Simulation summary

With r²SCAN, we obtain for Cs2RbGdF6 (P21/c, monoclinic) an electron effective mass m_n* (density of states) of 26 m_e, an effective density of states at the conduction band edge at 300 K of 3.3e+21 cm^-3, a CB1–CB2 separation within the CBM spin channel of 0.00 eV, an energy distance to the bottom of the conduction band of opposite spin of 0.04 eV, a hole effective mass m_p* of 20 m_e and a valence-band density-of-states effective mass of 21 m_e.
With r²SCAN, we obtain for Y2(CN2)NCl (Cmmm) an electron effective mass m_n* (density of states) of 0.80 m_e, an effective density of states at the conduction band edge at 300 K of 1.8e+19 cm^-3, an E_CB2 − E_CB1 of 0.78 eV, a hole effective mass m_p* of 1.4 m_e, a valence-band density-of-states effective mass of 1.8 m_e and an effective DOS N_v (T = 300 K) of 6.2e+19 cm^-3.
Calculations on CaSc2Te4 (Imma, orthorhombic) with r²SCAN+rVV10 yield an electron effective mass m_n* (density of states) of 0.54 m_e, an effective density of states at the conduction band edge at 300 K of 1e+19 cm^-3, an E_CB2 − E_CB1 of 0.07 eV, a hole effective mass m_p* of 0.49 m_e, a valence-band density-of-states effective mass of 0.52 m_e and an effective DOS N_v (T = 300 K) of 9.3e+18 cm^-3.
With r²SCAN+rVV10, we obtain for BiScSe3 (R3m, rhombohedral) an electron effective mass m_n* (density of states) of 1.6 m_e, an effective density of states at the conduction band edge at 300 K of 5e+19 cm^-3, an E_CB2 − E_CB1 of 0.39 eV, a hole effective mass m_p* of 0.63 m_e, a valence-band density-of-states effective mass of 0.96 m_e and an effective DOS N_v (T = 300 K) of 2.4e+19 cm^-3.
With r²SCAN, we obtain for LiNbIrAl (F-43m, cubic) an electron effective mass m_n* (density of states) of 0.63 m_e, an effective density of states at the conduction band edge at 300 K of 1.3e+19 cm^-3, an E_CB2 − E_CB1 of 1.29 eV, a hole effective mass m_p* of 0.27 m_e, a valence-band density-of-states effective mass of 0.91 m_e and an effective DOS N_v (T = 300 K) of 2.2e+19 cm^-3.
With r²SCAN+U, we obtain for Ba4NiSbO8 (Cmmm, orthorhombic) an electron effective mass m_n* (density of states) of 3.7 m_e, an effective density of states at the conduction band edge at 300 K of 1.8e+20 cm^-3, a CB1–CB2 separation within the CBM spin channel of 1.93 eV, a hole effective mass m_p* of 3.2 m_e, a valence-band density-of-states effective mass of 8.0 m_e and an effective DOS N_v (T = 300 K) of 5.7e+20 cm^-3.
With r²SCAN, we obtain for HfSnF6 (Fm-3m, cubic) an electron effective mass m_n* (density of states) of 2.2 m_e, an effective density of states at the conduction band edge at 300 K of 7.9e+19 cm^-3, an E_CB2 − E_CB1 of 0.58 eV, a hole effective mass m_p* of 0.81 m_e, a valence-band density-of-states effective mass of 1.9 m_e and an effective DOS N_v (T = 300 K) of 6.8e+19 cm^-3.
Calculations on LiN3 (C2/m, monoclinic) with r²SCAN yield an electron effective mass m_n* (density of states) of 2.2 m_e, an effective density of states at the conduction band edge at 300 K of 8.2e+19 cm^-3, an E_CB2 − E_CB1 of 1.48 eV, a hole effective mass m_p* of 2.0 m_e, a valence-band density-of-states effective mass of 3.6 m_e and an effective DOS N_v (T = 300 K) of 1.7e+20 cm^-3.
Calculations on FeZrF6 (Immm) with r²SCAN+U yield an electron effective mass m_n* (density of states) of 9.6 m_e, an effective density of states at the conduction band edge at 300 K of 7.4e+20 cm^-3, a CB1–CB2 separation within the CBM spin channel of 0.02 eV, a hole effective mass m_p* of 28 m_e, a valence-band density-of-states effective mass of 16 m_e and an effective DOS N_v (T = 300 K) of 1.7e+21 cm^-3.
With r²SCAN+U, we obtain for CoRhF6 (P-1) an electron effective mass m_n* (density of states) of 8.4 m_e, an effective density of states at the conduction band edge at 300 K of 6.1e+20 cm^-3, a CB1–CB2 separation within the CBM spin channel of 2.07 eV, a hole effective mass m_p* of 7.9 m_e, a valence-band density-of-states effective mass of 10 m_e and an effective DOS N_v (T = 300 K) of 8.5e+20 cm^-3.
Calculations on CuGa2Te3I (Cm, monoclinic) with r²SCAN+rVV10 yield an electron effective mass m_n* (density of states) of 0.56 m_e, an effective density of states at the conduction band edge at 300 K of 1e+19 cm^-3, an E_CB2 − E_CB1 of 0.14 eV, a hole effective mass m_p* of 0.51 m_e, a valence-band density-of-states effective mass of 1.6 m_e and an effective DOS N_v (T = 300 K) of 4.9e+19 cm^-3.
Calculations on Rb8Fe2O7 (P21/c) with r²SCAN+U yield an electron effective mass m_n* (density of states) of 0.50 m_e, an effective density of states at the conduction band edge at 300 K of 8.8e+18 cm^-3, a CB1–CB2 separation within the CBM spin channel of 0.29 eV, a valence-band density-of-states effective mass of 18 m_e, an effective DOS N_v (T = 300 K) of 1.9e+21 cm^-3 and an energy offset ΔE to the next same-spin valence band of 0.00 eV.
With r²SCAN, we obtain for Cu3Ga2(SeO3)6 (P21/c, monoclinic) an electron effective mass m_n* (density of states) of 16 m_e, an effective density of states at the conduction band edge at 300 K of 1.6e+21 cm^-3, a CB1–CB2 separation within the CBM spin channel of 0.00 eV, a hole effective mass m_p* of 36 m_e, a valence-band density-of-states effective mass of 10 m_e and an effective DOS N_v (T = 300 K) of 8.2e+20 cm^-3.
Calculations on Rb2AgYF6 (P21/c, monoclinic) with r²SCAN yield an electron effective mass m_n* (density of states) of 0.58 m_e, an effective density of states at the conduction band edge at 300 K of 1.1e+19 cm^-3, an E_CB2 − E_CB1 of 1.04 eV, a hole effective mass m_p* of 6.0 m_e, a valence-band density-of-states effective mass of 16 m_e and an effective DOS N_v (T = 300 K) of 1.6e+21 cm^-3.
Calculations on PbYCuSe2S (Cmcm) with r²SCAN yield an electron effective mass m_n* (density of states) of 2.5 m_e, an effective density of states at the conduction band edge at 300 K of 9.9e+19 cm^-3, an E_CB2 − E_CB1 of 0.00 eV, a hole effective mass m_p* of 1.8 m_e, a valence-band density-of-states effective mass of 4.2 m_e and an effective DOS N_v (T = 300 K) of 2.1e+20 cm^-3.
With r²SCAN+rVV10, we obtain for AgInBr4 (P-42c, tetragonal) an electron effective mass m_n* (density of states) of 0.40 m_e, an effective density of states at the conduction band edge at 300 K of 6.4e+18 cm^-3, an E_CB2 − E_CB1 of 0.66 eV, a hole effective mass m_p* of 2.6 m_e, a valence-band density-of-states effective mass of 7.5 m_e and an effective DOS N_v (T = 300 K) of 5.1e+20 cm^-3.
With r²SCAN, we obtain for CaCu2F6 (C2/m, monoclinic) an electron effective mass m_n* (density of states) of 24 m_e, an effective density of states at the conduction band edge at 300 K of 2.9e+21 cm^-3, a CB1–CB2 separation within the CBM spin channel of 0.00 eV, a hole effective mass m_p* of 28 m_e, a valence-band density-of-states effective mass of 22 m_e and an effective DOS N_v (T = 300 K) of 2.5e+21 cm^-3.
With r²SCAN, we obtain for Li3SmTb2S6 (C2/m) an electron effective mass m_n* (density of states) of 1.2 m_e, an effective density of states at the conduction band edge at 300 K of 3.2e+19 cm^-3, an E_CB2 − E_CB1 of 0.61 eV, a hole effective mass m_p* of 0.96 m_e, a valence-band density-of-states effective mass of 2.6 m_e and an effective DOS N_v (T = 300 K) of 1e+20 cm^-3.
Calculations on Cs2YGaI6 (Fm-3m) with r²SCAN+rVV10 yield an electron effective mass m_n* (density of states) of 2.4 m_e, an effective density of states at the conduction band edge at 300 K of 9.2e+19 cm^-3, an E_CB2 − E_CB1 of 0.00 eV, a hole effective mass m_p* of 0.59 m_e, a valence-band density-of-states effective mass of 1.4 m_e and an effective DOS N_v (T = 300 K) of 4e+19 cm^-3.
Calculations on MgMn5O9F (P1, triclinic) with r²SCAN+U yield an electron effective mass m_n* (density of states) of 2.2 m_e, an effective density of states at the conduction band edge at 300 K of 7.9e+19 cm^-3, a CB1–CB2 separation within the CBM spin channel of 0.15 eV, an energy distance to the bottom of the conduction band of opposite spin of 0.48 eV, a hole effective mass m_p* of 16 m_e and a valence-band density-of-states effective mass of 16 m_e.
With r²SCAN, we obtain for Eu3BiO7 (P-1, triclinic) an electron effective mass m_n* (density of states) of 9.4 m_e, an effective density of states at the conduction band edge at 300 K of 7.2e+20 cm^-3, a CB1–CB2 separation within the CBM spin channel of 0.01 eV, an energy distance to the bottom of the conduction band of opposite spin of 0.99 eV, a hole effective mass m_p* of 7.6 m_e and a valence-band density-of-states effective mass of 4.7 m_e.
With r²SCAN, we obtain for Ba3HfNb4O15 (P4bm) an electron effective mass m_n* (density of states) of 3.2 m_e, an effective density of states at the conduction band edge at 300 K of 1.4e+20 cm^-3, an E_CB2 − E_CB1 of 0.00 eV, a hole effective mass m_p* of 0.81 m_e, a valence-band density-of-states effective mass of 4.3 m_e and an effective DOS N_v (T = 300 K) of 2.3e+20 cm^-3.
Calculations on C13H14BrNO2S2 (P-1, triclinic) with r²SCAN+rVV10 yield an electron effective mass m_n* (density of states) of 3.2 m_e, an effective density of states at the conduction band edge at 300 K of 1.4e+20 cm^-3, an E_CB2 − E_CB1 of 0.28 eV, a hole effective mass m_p* of 13 m_e, a valence-band density-of-states effective mass of 12 m_e and an effective DOS N_v (T = 300 K) of 1e+21 cm^-3.
With r²SCAN, we obtain for MgRhF5 (C2/c, monoclinic) an electron effective mass m_n* (density of states) of 8.1 m_e, an effective density of states at the conduction band edge at 300 K of 5.8e+20 cm^-3, an E_CB2 − E_CB1 of 0.86 eV, a hole effective mass m_p* of 5.8 m_e, a valence-band density-of-states effective mass of 15 m_e and an effective DOS N_v (T = 300 K) of 1.5e+21 cm^-3.